DFT results

Within DFT-HSE06, ZrAl2Ga (I4/mmm) (remark: doubtful: it includes the strain energy of another functional's geometry) is found to have a ΔHf of -0.56 eV atom⁻¹.
Within PET-OMat-S (machine-learned potential), Hg3TeS2 (C2) is found to have a bulk modulus of 7 GPa.
Cu3Ti-type Cu3Sn (+3% shear strain between [010] and [100]) was studied in DFT-r2SCAN, where its average DOS within approximately ±0.2 eV of the Fermi level equals 0.257 states/eV per atom, its E_strained − E_unstrained equals 2.582 meV per atom and its shearing stress (τ) equals 1.889 GPa.
Within DFT-r2SCAN, Rb2AsBr5 (I4mm) is found to have a ΔHf of -1.38 eV atom⁻¹.
Within DFT-r2SCAN, C40 TiSi2 (P6222) is found to have an average DOS within approximately ±0.2 eV of the Fermi level of 0.381 states/eV per atom.
TaNiTi2 (P4/mmm) was studied in DFT-r2SCAN, where its ΔHf equals -0.17 eV atom⁻¹.
Within HSE06+D3(BJ), I8Br3Cl (P1) is found to have a bulk modulus of 10 GPa.
Fe2C (I4/mcm) was studied in DFT (LDA), where its average DOS within approximately ±0.2 eV of the Fermi level equals 1.024 states/eV per atom, its spin polarization near the Fermi level equals -28.35 % and its highest spin magnetic moment among all atomic sites equals 1.638 μ_B.
4H-tin disulfide (P63mc) was studied in HSE06+D3(BJ), where its computed minimum vertical band gap equals 2.384 eV. Experimentally, SnS2 (CdI2 type (C6), P-3m1) has a smallest direct gap of 2.88 eV (direct transition, optical absorption).
CaCu2O4 (I41/a) was studied in AM05, where its average volume per atom equals 10.9 Å³/atom.
Within DFT-PBEsol, W2SnP (P4mm) is found to have a bulk modulus of 176 GPa.
Within DFT-r2SCAN, ordered AuAl0.5Ga0.5S2 (I-4) (on the lattice of Ag2AlGaS4) is found to have a softest optical mode frequency at q = 0 (negative if unstable) of -53.27 1/cm.